Computed values

4L-WS$_2$ in the AbA-BcB-CbC-AcA configuration (sites lettered from the bottom, anions in capitals) was studied in optB86b-vdW (remark: not checked against measurements), where its VB edge position relative to E$_{vac}$ on the upper side equals -5.309 eV and its CBM energy referenced to the top-surface vacuum level equals -4.160 eV.
An O atom (bonded to 4 Zr at 2.08 to 2.73 Å; 1.8 Å into the amorphous ZrO2 from the interface) in a stack of amorphous ZrO2 on amorphous Al2O3 was studied in PBEsol ΔSCF on HSE06 geometries (remark: atoms' shifts narrowly missed their lab check; one small model of the interface), where its ΔE$_B$(O 1s) referenced to the average line position inside the a-ZrO$_2$ layer equals -0.52 eV, its initial-state O 1s core-level shift with respect to the average line position inside the a-ZrO$_2$ equals -0.45 eV and its final-state term of ΔE$_B$(O 1s) relative to the mean line inside the a-ZrO$_2$ equals -0.07 eV.
The reaction HF(g) → HF(surface, split or whole) on hydroxylated m-HfO$_2$(001) (7.6 bridging OH/nm²) after adsorption of 3.8 HF/nm² (1.05 nm² cell) was studied in HSE06//r2SCAN+rVV10 (remark: not checked against measurements), where its average reaction energy from zero to this coverage equals -1.36 eV and its average reaction energy from 1.9 per nm² to this coverage equals -1.26 eV.
Within PBE0-D3(BJ), the gas-phase reaction SbCl2(NH2) → SbCl2 + NH2 is found to have a d(Sb-N) to the leaving ligand in the reactant of 1.997 Å, a summed Wiberg-Mayer bond order to the departing ligand of 0.94, a relaxed force constant of the cleaved bond, before cleavage of 276 N/m, a QTAIM charge of the leaving ligand in the reactant of -0.48 e and a ΔE$_{elec}$ for dissociation into unrelaxed fragments of 292 kJ mol⁻¹.
Within HSE06 on r2SCAN geometries, a Ga atom (bonded to 4 O; 3.76 Å from the defect) at interstitial H (charge -1; as a hydroxyl; nearest metals Ga at 2.4 Å, Zn at 2.7 Å, Ga at 2.9 Å, In at 3.1 Å and In at 3.2 Å) in amorphous mixed oxide of indium, gallium and zinc in the atomic proportions 1:3:2 (remark: such values missed their lab check; a learned potential made the glass; metals trap two of the electrons, and in HSE06 such forms are almost never as stable as charge +1; includes a lasting rearrangement of the glass) is found to have a ⁷¹Ga quadrupolar coupling constant C_Q of -13.7 MHz.
Within DFT-PBEsol, a free-standing 2.2 nm thick (111) film of Co in Fm-3m (11 atomic layers, 300 K, current along [10-1], by projection on atomic spheres) is found to have a layer-resolved ballistic conductance fraction (layer 1 from the top) of 8.8 %, a layer-resolved ballistic conductance fraction (layer 2 from the top) of 7.5 %, a layer-resolved ballistic conductance fraction (layer 3 from the top) of 10.1 %, a layer-resolved ballistic conductance fraction (layer 4 from the top) of 8.8 %, a layer-resolved ballistic conductance fraction (layer 5 from the top) of 10.3 % and a layer-resolved ballistic conductance fraction (layer 6 from the top) of 8.9 %.
$\mathrm{B_{O}}$ in α-quartz GeO$_2$ (with the pure elements as reservoirs) was studied in r2SCAN with HSE06 band edges (remark: not checked against measurements), where its energy of defect formation with the Fermi level at the gap centre equals 3.06 eV and its lowest-formation-energy charge state at midgap equals 1 e.
Within r2SCAN+rVV10, the reaction OH* + phenol → OPh* + H2O on OH-terminated amorphous Al$_2$O$_3$ (7.2 OH nm⁻²) (1.11 nm² cell) (remark: one patch of a glass that a learned potential made; other bonds change too; the slab has a lower form) is found to have a r(Al–O) for the bond formed, product structure of 1.75 Å.
Within DFT (r2SCAN), P substituting for Si at the (112)[1-10] symmetric tilt grain boundary in C11b MoSi2 (most stable site, one solute atom per 0.82 nm²) is found to have a smallest P-Si spacing around the P solute of 2.27 Å, a smallest P-Mo spacing around the P solute of 2.39 Å, a Bader charge of the P solute of -1.01 e and a site volume of the P solute from Voronoi tessellation of 15.8 Å³.
rock-salt MgO with 1 Sr for Mg in 16 formula units (stress-free, space group Im-3m, pseudocubic axes a ≤ b ≤ c, single domain at 0 K and fixed strain) was studied in r2SCAN+rVV10 with PBEsol's Born charges and ε∞ (remark: this method missed its lab check; r2SCAN+rVV10 misses the rise in permittivity seen in real (Be,Mg)O films), where its isotropic average of the static dielectric tensor equals 12.2, its static dielectric constant ε$_0$ in the a direction equals 12.2, its static relative permittivity along the b axis equals 12.2 and its c-axis static κ equals 12.2.
F_O in amorphous In-Ga-Zn-O (In:Ga:Zn = 5:1:3) (at an O site originally bonded to In at 2.07 Å, Zn at 2.15 Å, In at 2.23 Å, In at 2.34 Å, Fermi level at the conduction band minimum, against ½F2 and ½O2) was studied in HSE06 (relaxed in HSE06) (remark: a learned potential made the glass; not checked against measurements; one site in one model; may include the glass's own relaxation), where its energy required to form the defect in charge state +1 equals -1.74 eV.
Pb on C's site in 3C-SiC in F-43m (neutral, 1e20 defects/cm³) was studied in r2SCAN + T-matrix and Boltzmann transport (remark: this method missed its lab check), where its mean phonon scattering rate at 2 THz due solely to defect-induced IFC changes equals 0.10 ns⁻¹, its mean phonon scattering rate at 3 THz due solely to defect-induced IFC changes equals 0.58 ns⁻¹, its mean phonon scattering rate at 4 THz due solely to defect-induced IFC changes equals 2.3 ns⁻¹, its mean phonon scattering rate at 6 THz due solely to defect-induced IFC changes equals 25 ns⁻¹, its mean phonon scattering rate at 8 THz due solely to defect-induced IFC changes equals 200 ns⁻¹ and its mean phonon scattering rate at 12 THz due solely to defect-induced IFC changes equals 110 ns⁻¹.
Within DLPNO-CCSD(T)/CBS//B3LYP-D4 plus ωB97M-V/SMD solvation, the Si–N scission reaction between F⁻ and a water-solvated silicon nitride cluster (Si(NH$_2$)(OH)$_2$-NH$_2$) (3 further explicit waters, etchant at 1 mol/L, associative path) (remark: this method missed its lab check; in ωB97M-V/SMD it lies below a neighboring minimum, so is no barrier from that side) is found to have a ΔG(TS3, H transfer) vs. separated reactants at 25 °C of 34.3 kJ mol⁻¹.
the formation of [Zr(C$_5$H$_7$O$_2$)(OH)$_3$(H$_2$O)] from [Zr(OH)$_4$(H$_2$O)$_2$] and C$_5$H$_8$O$_2$ in aqueous solution with release of 2 H$_2$O (ligand, in any protonation state: acetylacetonate) was studied in ωB97M-V/SMD//B3LYP-D4 with 12 explicit outer waters plus a DLPNO-CCSD(T) correction found without them (remark: not checked against measurements, and ωB97M-V/SMD's mean absolute error on binding constants is 1.8 log units), where its logarithm of the equilibrium constant (log_10 K) at 25 °C equals 6.2.
Within DFT (r2SCAN), host-network oxygen near the interface of a-InGaZn$_4$O$_7$ covered by a-Al$_2$O$_3$ (0.2 Å into the amorphous InGaZn4O7 from interface 2, total charge +1, reaction: O-H → H on another O, sought towards the channel's middle) (remark: one path at one site in one model; not checked against measurements) is found to have a forward reaction barrier of 0.58 eV, a reverse barrier of 0.23 eV and a total-energy change from initial to final state of 0.35 eV.
Within rev-vdW-DF2//r2SCAN+rVV10, the reaction HfCp(OMe)3 → C8H13HfO3* + H* (by C-H scission; HfCp(OMe)3 = (cyclopentadienyl)trimethoxohafnium) at a full inhibitor layer of bis(dimethylamino)dimethylsilane (bound by SiMe2(NMe2)2 → SiC4H12N* + C2H6N*; 1.3 per nm²) on clean (110) surface of tungsten (1.48 nm² cell) (remark: not checked against measurements) is found to have an E$_{TS}$ relative to the separated reactants of 0.92 eV, a transition-state energy relative to the adsorbed state of 1.45 eV, a ΔE‡ shift of the TS level by the inhibitor (inhibited − uninhibited, best site on each) of 3.59 eV and an E(adsorbed products) − E(separated reactants) of 0.17 eV.
C on Si's site in alpha-quartz SiO2 in P3221 was studied in r2SCAN with HSE06 band edges (remark: the host's gap may be too narrow), where its E(0/2-) - E$_{VBM}$ equals 7.25 eV and its E$_{CBM}$ - E(0/2-) equals 0.55 eV.
PFO adsorbed on Ir(111) was studied in RPBE//rev-vdW-DF2 (remark: the same calculation in rev-vdW-DF2 missed its lab check), where its ΔE$_f$ [H$_2$O(g)/PH$_3$(g)/HF(g)/H$_2$(g) reference] equals -1.65 eV.
The etch step (*Si)3SiH + HCl(g) → (*Si)2SiHCl + *SiH (HCl breaking the Si-Si back bond) on Si(111), with one H on each top Si atom (1.15 nm² cell) was studied in transition-state theory on RPBE//r2SCAN+rVV10 (remark: r2SCAN+rVV10 missed its lab check on barriers), where its log10 of the rate per empty site in s⁻¹ for gas-phase reactant at 1 Torr crossing the barrier at 25 °C equals -31.0, its log10 of the rate per empty site in s⁻¹ for gas-phase reactant at 1 Torr crossing the barrier at 250 °C equals -16.3 and its log10 of the rate per empty site in s⁻¹ for gas-phase reactant at 1 Torr crossing the barrier at 600 °C equals -8.4.
Within DFT (r2SCAN), self-trapped holes (a peroxide at charge +2) in amorphous In-Ga-Zn oxide (In:Ga:Zn = 1:3:6) (on atoms within a few Å of an O site at the top of the valence band, originally bonded to Zn at 1.87 Å, Zn at 1.91 Å, Zn at 1.92 Å) (remark: a learned potential made the glass; not checked against measurements, and a related check on crystals missed; a single hole may be bound too weakly; one site in one model; the holes would rather be in the valence band) is found to have an effective correlation energy U_eff of 0.89 eV.
rocksalt-structured GaN with 8.33% of its cation sites taken by Ca and 8.33% by Zr (stress-free, one quasi-random Ga40Ca4Zr4N48 cell) was studied in DFT-PBEsol (remark: the same calculation in r2SCAN+rVV10 missed its lab check), where its total energy difference with respect to the wurtzite phase equals 562.1 meV per formula unit.
Within DD-r2SCAN + one-dimensional multiphonon theory with HSE06 coupling, $\mathrm{Vac_{O}}$–$\mathrm{Si_{Ga}}$ in InGaZnO$_4$ in No. 10 (with its cations ordered, on the O site with 1 Ga + 3 In neighbours at a mean 2.15 Å, net spin 1 μB at charge +2 and 0 μB at charge +1, in a metastable form at charge +1) (remark: one charge is never the lowest (negative U); the pair isn't bound at some charges; from an extrapolated curve; near or past the s-wave limit, so it only shows fast capture; such values missed their lab check badly, and real capture can be far faster) is found to have a direct nonradiative multiphonon electron capture cross section at T = 300 K, initial charge state +2 of 1.2e-11 cm².
Within rev-vdW-DF2, the reaction AlH2(Cp)* → AlH2* + (Cp)* on Al/Co-terminated CoAl(110) (remark: this method missed its lab check; the program warned about an electronic state) is found to have an activation energy from the adsorbed reactant of 0.64 eV and a TS energy vs. gas-phase reactant of -3.25 eV.
Within scalar-relativistic LDA, the Mg + Rb system (two neutral atoms in free space) (lowest electronic state found, head-on collision, by centre-of-mass energy) (remark: not checked against measurements) is found to have a r$_{min}$ at 1000 eV of 0.4868 Å and a r$_{min}$ at 3000 eV of 0.3177 Å.